DFT results

Formula  Case  Functional  Remark  Result
(Bi, Sc) co-substituted perovskite SrTiO$_{3}$ (2 Bi on Sr sites and 2 Sc on Ti sites per 8 formula units)  one quasi-random cell, stress-free, space group Cc, pseudocubic axes a ≤ b ≤ c  DFT-LDA  not checked against measurements; omits the quantum motion that keeps real SrTiO3 non-polar; includes local shifts around the defects  mean polar displacement Δ_Ti along a 0.068 Å; b component of the average Ti polar displacement 0.087 Å; mean Ti polar displacement along the c axis 0.087 Å
BaTiO$_{3}$ in the perovskite structure with 1 H_i and 1 Ti-site Y per 8 f.u.  lowest arrangement found, stress-free, space group P1, pseudocubic axes a ≤ b ≤ c  DFT-LDA  not checked against measurements; includes local shifts around the defects  mean polar displacement Δ_Ti along a 0.001 Å; b component of the average Ti polar displacement 0.100 Å; mean Ti polar displacement along the c axis 0.153 Å
Ruddlesden-Popper-type Sr$_{4}$Ti$_{3}$O$_{10}$ with barium substituting for 1 of the strontium atoms in 2 formula units  stress-free, space group Amm2, the ideal Ruddlesden-Popper cell's axes a ≤ b  DFT-LDA  not checked against measurements; includes local shifts around the defects  mean polar displacement Δ_Ti along a 0.000 Å; b component of the average Ti polar displacement 0.000 Å; mean Ti polar displacement along the c axis 0.001 Å; ionic polarization calculated from formal charges 0.4 μC/cm²
a (110) superlattice of perovskite BaTiO3 and BaZrO3  3 and 1 cation planes in turn, stress-free, space group Pmm2, pseudocubic axes a ≤ b  GGA-PBEsol  not checked against measurements  mean polar displacement Δ_Ti along a 0.000 Å; b component of the average Ti polar displacement 0.000 Å; mean Ti polar displacement along the c axis 0.195 Å
rutile TiO2 with 2 La for Ti and 1 W for Ti in 16 formula units  lowest arrangement found, stress-free, space group P1, the ideal rutile cell's axes a ≤ b  GGA-PBEsol  not checked against measurements; the rutile cell is partly reconstructed; the rutile cell can't hold a distortion that may lower it; undoped rutile TiO2 comes out much too soft; includes local shifts around the defects  mean polar displacement Δ_Ti along a 0.142 Å; b component of the average Ti polar displacement 0.133 Å; mean Ti polar displacement along the c axis 0.149 Å
perovskite SrTiO3 with 4 Nd for Sr and 4 Al for Ti in 8 formula units  one quasi-random cell, stress-free, space group Cc, pseudocubic axes a ≤ b ≤ c  DFT-LDA  not checked against measurements; omits the quantum motion that keeps real SrTiO3 non-polar; includes local shifts around the defects  mean polar displacement Δ_Ti along a 0.008 Å; b component of the average Ti polar displacement 0.010 Å; mean Ti polar displacement along the c axis 0.010 Å; ionic polarization calculated from formal charges 1.1 μC/cm²